Al₄GaAs₅ (space group Cm, monoclinic) by SCAN => calculated band gap Eg 1.55 eV
InBP₂ (space group R3m, rhombohedral), (112̄0)-oriented surface, 7.4 Å thick layer by PBE => conduction band minimum below the vacuum level 4.40 eV
trigonal Ti₂C (space group R3̄m, rhombohedral) by LDA => calculated band gap Eg 0.00 eV
PdNiGeSi (space group Pmc2₁, orthorhombic), (010)-oriented surface, 11.8 Å thick layer by MACE-MPA-0 (machine-learned potential) => surface energy per unit area 1.40 J m-2